First-principles data

Formula, Space group, Case, Theory, Remark, Ionization potential [eV]
(11-20)-oriented CdPb2Te3 surface, "P-3m1, #164", 11.1 Å film, GGA-PBEsol, -, 4.8
CdZnS2, Pmc21, "(110) surface, 6.8 Å film", N12, -, 5.9
ZnSn2O3, "Pmn2_1, #31", "sheet, 1 layer", HLE16, -, 6.5
(001)-oriented Cs3H2F surface, "Immm, #71", 19.6 Å film, r²SCAN+D3(BJ)-ATM, -, 3.1
chalcopyrite GaAlAs2, I-42d, "(110) surface, 14.0 Å film", HISS+SOC, -, 5.8
Te2As2Se, -, "Te_Se^× in a sheet, 60-atom cell", HISS, -, 5.4
(110)-oriented perite BiPbO2Cl surface, -, 5.1 Å film, HSEsol, -, 6.1
(100)-oriented CoBa2B2O6 surface, "C2/m, #12", 12.5 Å film, HISS, not the ground state, 5.2
(100)-oriented WHfBaN4 surface, "P2_1/m, #11", 10.8 Å film, HSE12, -, 5.5
(001)-oriented CuBaAs surface, "P2_13, #198", 13.2 Å film, GGA-PBEsol, -, 2.9
LaPTe, -, "(010) film, about 8 Å thick (on the ordered crystal's own axes), with Se for the outermost Te", HSE, -, 4.3
InGeTe, "R-3m, #166", "sheet, 1 layer", optB86b-vdW, -, 5.3
SiS2 (silicon disulfide), "Pna2_1, #33", "(100)-oriented surface, 11.7 Å film", DFT-LDA, -, 6.5
LaH2Cl, "R-3m, #166", "sheet, 3 layers", TASK, -, 6.5
(010)-oriented AuScBaSe3 surface, "P2_1/m, #11", 4.1 Å film, r²SCAN, -, 5.6
(11-20)-oriented CoCuK2H6 surface, "P-3m1, #164", 11.1 Å film, HSE, -, 4.0